When wz-AlN:Zn,Ti with 16.7% Zn and 16.7% Ti as percentages of all cation sites ((0001) film, -2% epitaxial strain, one Al32Zn8Ti8N48 SQS supercell) is calculated with GGA-PBEsol (remark: not checked against measurements), the longitudinal sound speed along c at open circuit is 9.31 km/s.

When wz-AlN:Zn,Ge with 8.33% Zn and 8.33% Ge as percentages of all cation sites (σ = 0, single SQS configuration, Al40Zn4Ge4N48) is calculated with HSE, the longitudinal sound speed along c at open circuit is 10.24 km/s.

We ran r²SCAN on P-doped wurtzite Al0.67Sc0.33N (8.33% anion substitution) (σ = 0, single SQS configuration, Al32Sc16P4N44) and found that its longitudinal sound speed along c at open circuit is 8.99 km/s.

We ran r2SCAN+rVV10 on wurtzite AlN with Lu on 33.3% of the cation sites ((0001) film at +2% biaxial strain, one quasi-random Al32Lu16N48 cell) (remark: not checked against measurements) and found that its longitudinal sound speed along c at open circuit is 6.51 km/s.

We ran r²SCAN on wurtzite Al0.75Sc0.25N co-doped with Ca on 2.08% of cation sites and O on 2.08% of anion sites (σ = 0, single SQS configuration, Al35Sc12CaN47O) and found that its longitudinal sound speed along c at open circuit is 9.29 km/s.

We ran r2SCAN+rVV10 on wurtzite GaN alloyed with Sc at 25% of the cation sites (σ = 0, single SQS configuration, Ga36Sc12N48) (remark: not checked against measurements) and found that its longitudinal sound speed along c at open circuit is 7.35 km/s.

We ran LDA on wz-AlN:Li,Ta with 8.33% Li and 8.33% Ta as percentages of all cation sites (σ = 0, single SQS configuration, Al40Li4Ta4N48) and found that its longitudinal sound speed along c at open circuit is 8.12 km/s.

We ran GGA-PBEsol on wurtzite GaN with Zn on 16.7% of the cation sites and Ti on 16.7% of the cation sites ((0001) film at 0% biaxial strain, one quasi-random Ga32Zn8Ti8N48 cell) (remark: not checked against measurements) and found that its longitudinal sound speed along c at open circuit is 7.39 km/s.

We ran r²SCAN on wz-GaN:Mg,Si with 16.7% Mg and 16.7% Si as percentages of all cation sites ((0001) film, 0% epitaxial strain, one Ga32Mg8Si8N48 SQS supercell) (remark: not checked against measurements) and found that its longitudinal sound speed along c at open circuit is 8.42 km/s.

We ran r²SCAN on wurtzite AlN with Sc on 50% of the cation sites ((0001) film at -1% biaxial strain, one quasi-random Al24Sc24N48 cell) (remark: not checked against measurements) and found that its longitudinal sound speed along c at open circuit is 7.97 km/s.

When wurtzite Al0.75Sc0.25N co-doped with Si on 8.33% of cation sites and C on 8.33% of anion sites (σ = 0, single SQS configuration, Al32Sc12Si4C4N44) is calculated with LDA, the longitudinal sound speed along c at open circuit is 9.12 km/s.

We ran r2SCAN+rVV10 on wurtzite GaN alloyed with La at 16.7% of the cation sites ((0001) film, +2% epitaxial strain, one Ga40La8N48 SQS supercell) (remark: not checked against measurements) and found that its longitudinal sound speed along c at open circuit is 6.79 km/s.